Computed values

- (C6H8N4)Cl2 (C2/m): r2SCAN+rVV10 shear modulus of elasticity 5.7 GPa, Young's modulus of elasticity 15.1 GPa, Poisson's ratio σ 0.34, density ρ 1.57 g/cm³, bulk modulus (K) 12.4 GPa, elastic anisotropy index Aᵁ 10
- MnFe (Pmmn): r²SCAN shear modulus of elasticity 81.4 GPa, Young's modulus of elasticity 199 GPa, Poisson's ratio σ 0.22, density ρ 7.32 g/cm³, bulk modulus (K) 120 GPa, elastic anisotropy index Aᵁ 1.8
- Rb3Sr2NpSe6 (C2/m): r2SCAN+rVV10 shear modulus of elasticity 18.4 GPa, Young's modulus of elasticity 46.4 GPa, Poisson's ratio σ 0.26, density ρ 4.83 g/cm³, bulk modulus (K) 32.2 GPa, elastic anisotropy index Aᵁ 0.72
- LaNb6Sn6 (P6/mmm): r²SCAN shear modulus of elasticity 81.0 GPa, Young's modulus of elasticity 200 GPa, Poisson's ratio σ 0.23, density ρ 8.27 g/cm³, bulk modulus (K) 125 GPa, elastic anisotropy index Aᵁ 0.01
- OsGa3 (P42/mnm): r²SCAN shear modulus of elasticity 78.3 GPa, Young's modulus of elasticity 197 GPa, Poisson's ratio σ 0.26, density ρ 9.30 g/cm³, bulk modulus (K) 135 GPa, elastic anisotropy index Aᵁ 0.29
- SrAsO3 (P1): r²SCAN shear modulus of elasticity 21.5 GPa, Young's modulus of elasticity 57.3 GPa, Poisson's ratio σ 0.33, density ρ 4.16 g/cm³, bulk modulus (K) 53.1 GPa, elastic anisotropy index Aᵁ 2.0
- C18H13NO (C2/c): r2SCAN+rVV10 shear modulus of elasticity 4.2 GPa, Young's modulus of elasticity 11.3 GPa, Poisson's ratio σ 0.34, density ρ 1.41 g/cm³, bulk modulus (K) 11.6 GPa, elastic anisotropy index Aᵁ 6.9
- low-temperature germanium disulfide (Fdd2): r2SCAN+rVV10 shear modulus of elasticity 14.5 GPa, Young's modulus of elasticity 35.9 GPa, Poisson's ratio σ 0.24, density ρ 2.99 g/cm³, bulk modulus (K) 20.1 GPa, elastic anisotropy index Aᵁ 2.0 [lab value: density = 2.94 g/cm³ (orthorhombic, single crystal); GeS2 (amorphous): shear modulus = 6.06 GPa (glass, listed for glass transition range), Young's modulus = 20 GPa, bulk modulus = 13.5 GPa]
- Fe2Ir (Cmcm): r²SCAN shear modulus of elasticity 103 GPa, Young's modulus of elasticity 268 GPa, Poisson's ratio σ 0.30, density ρ 12.9 g/cm³, bulk modulus (K) 221 GPa, elastic anisotropy index Aᵁ 0.73
- CaMn2O4 (Pbcm): r2SCAN+U shear modulus of elasticity 79.1 GPa, Young's modulus of elasticity 196 GPa, Poisson's ratio σ 0.24, density ρ 4.64 g/cm³, bulk modulus (K) 123 GPa, elastic anisotropy index Aᵁ 0.25 [lab value: density = 4.63 g/cm³ (marokite, single crystal, X-ray density)]
- Li2Sr8B20O36(B2O5)(OH)2 (P-1): r²SCAN shear modulus of elasticity 48.5 GPa, Young's modulus of elasticity 121 GPa, Poisson's ratio σ 0.25, density ρ 3.42 g/cm³, bulk modulus (K) 78.5 GPa, elastic anisotropy index Aᵁ 0.93
- Sc5As2P2 (Cmce): r²SCAN shear modulus of elasticity 52.8 GPa, Young's modulus of elasticity 133 GPa, Poisson's ratio σ 0.26, density ρ 4.27 g/cm³, bulk modulus (K) 91.0 GPa, elastic anisotropy index Aᵁ 0.53
- Y2Ga8Al (P4/mmm): r²SCAN shear modulus of elasticity 28.8 GPa, Young's modulus of elasticity 76.0 GPa, Poisson's ratio σ 0.32, density ρ 5.98 g/cm³, bulk modulus (K) 69.8 GPa, elastic anisotropy index Aᵁ 0.42
- NbCoRuAl (F-43m): r²SCAN shear modulus of elasticity 98.3 GPa, Young's modulus of elasticity 256 GPa, Poisson's ratio σ 0.30, density ρ 8.31 g/cm³, bulk modulus (K) 215 GPa, elastic anisotropy index Aᵁ 0.39
- Ac2O2Se (P-3m1): r²SCAN shear modulus of elasticity 45.8 GPa, Young's modulus of elasticity 117 GPa, Poisson's ratio σ 0.28, density ρ 8.10 g/cm³, bulk modulus (K) 88.5 GPa, elastic anisotropy index Aᵁ 0.22
- AuZnIn4 (P4/mmm): r²SCAN shear modulus of elasticity 20.5 GPa, Young's modulus of elasticity 55.0 GPa, Poisson's ratio σ 0.34, density ρ 8.51 g/cm³, bulk modulus (K) 58.0 GPa, elastic anisotropy index Aᵁ 0.08